First-principles data

With r²SCAN+rVV10, we obtain for Sr3Ga2P4 (C2/c) an enthalpy of formation of -1.05 eV per atom.
Calculations on Si(CN<sub>2</sub>)<sub>2</sub> (Pn-3m) with r²SCAN yield an enthalpy of formation of -0.21 eV per atom.
With r²SCAN, we obtain for MnGaAl2 (I4/mmm) an enthalpy of formation of -0.18 eV per atom.
Calculations on HoFe2B2 (#139) with r²SCAN+rVV10 yield an enthalpy of formation of -0.39 eV per atom.
Calculations on LiCa<sub>2</sub>Al<sub>3</sub> (R-3m) with r²SCAN yield an enthalpy of formation of -0.27 eV per atom.
Calculations on Ta<sub>5</sub>Ga<sub>2</sub>Sn (Fmmm) with r²SCAN yield an enthalpy of formation of -0.24 eV per atom.
With r²SCAN, we obtain for LaNi2Al3 (P6/mmm) an enthalpy of formation of -0.59 eV per atom.
Calculations on half-Heusler YNiBi with r²SCAN yield an enthalpy of formation of -0.76 eV per atom.
Calculations on MnCo<sub>3</sub>Ge<sub>2</sub> (P-3m1) (spin-restricted) with r²SCAN yield an enthalpy of formation of 0.21 eV per atom.
Calculations on Rb<sub>2</sub>S<sub>2</sub> (P-62m) with r²SCAN+rVV10 yield an enthalpy of formation of -1.10 eV per atom.
With r²SCAN, we obtain for Ta<sub>3</sub>WB<sub>4</sub> (Amm2) an enthalpy of formation of -0.76 eV per atom.
Calculations on maslovite (BiPtTe) with r²SCAN yield an enthalpy of formation of -0.36 eV per atom.
Calculations on Zr<sub>2</sub>N (P4<sub>2</sub>/mnm) with r²SCAN yield an enthalpy of formation of -1.38 eV per atom.
With r²SCAN, we obtain for LaRhF<sub>6</sub> (R-3) an enthalpy of formation of -3.07 eV per atom.
Calculations on Ti<sub>5</sub>NbMn<sub>4</sub> (P4/mmm) with r²SCAN yield an enthalpy of formation of -0.08 eV per atom.
With HSE06+D3, we obtain for P<sub>2</sub>Te<sub>3</sub> (P2<sub>1</sub>/c) an enthalpy of formation of 0.14 eV per atom.
With HSE06+D3, we obtain for BaAg<sub>2</sub>Te<sub>2</sub> (Pnma) an enthalpy of formation of -0.94 eV per atom.
With r²SCAN, we obtain for PtGaGe (F-43m) an enthalpy of formation of -0.49 eV per atom.
Measurements on PbBi2Te4 (R-3m) find a formation enthalpy of -150 kJ/mol. With vdW-DF-cx, we obtain for rucklidgeite (PbBi<sub>2</sub>Te<sub>4</sub>) an enthalpy of formation of -0.27 eV per atom.
With r²SCAN, we obtain for Pt3Te2 (R32) an enthalpy of formation of -0.26 eV per atom.
With HSE06+D3, we obtain for BiCuO2 (P21/m) an enthalpy of formation of -0.83 eV per atom.
Calculations on G-phase Ta<sub>6</sub>Fe<sub>16</sub>Si<sub>7</sub> (Fm-3m) with r²SCAN yield an enthalpy of formation of -0.29 eV per atom.
Calculations on MnFe<sub>2</sub>Sn<sub>3</sub> (Cmmm) with r²SCAN yield an enthalpy of formation of 0.03 eV per atom.
Calculations on Ho<sub>6</sub>Cu<sub>16</sub>Al<sub>7</sub> (Fm-3m) with r²SCAN yield an enthalpy of formation of -0.41 eV per atom.
Calculations on Ca2CdAs2 (Cmc21) with r²SCAN yield an enthalpy of formation of -1.12 eV per atom.
Calculations on SrBi<sub>4</sub>Ti<sub>4</sub>O<sub>15</sub> (I4/mmm) with HSE yield an enthalpy of formation of -2.31 eV per atom.
Calculations on TiCu<sub>3</sub>Al<sub>2</sub> (P6<sub>3</sub>/mmc) with r²SCAN yield an enthalpy of formation of -0.28 eV per atom.
With r²SCAN, we obtain for ordered TiGe<sub>0.5</sub>Si<sub>1.5</sub> (Amm2) an enthalpy of formation of -0.49 eV per atom.
Calculations on La<sub>2</sub>Pd<sub>6</sub>H (Fm-3m) with r²SCAN yield an enthalpy of formation of -0.73 eV per atom.
With HSE, we obtain for RbScSnO<sub>4</sub> (Pm) an enthalpy of formation of -2.36 eV per atom.
Experiment gives NiP3 (Im-3) a formation enthalpy of -157.8 kJ/mol (298 K, relative to white phosphorus). With r²SCAN, we obtain for NiP3 (Im-3) an enthalpy of formation of -0.33 eV per atom.
With r²SCAN, we obtain for PbTa<sub>3</sub>S<sub>6</sub> (P6<sub>3</sub>/mcm) an enthalpy of formation of -1.19 eV per atom.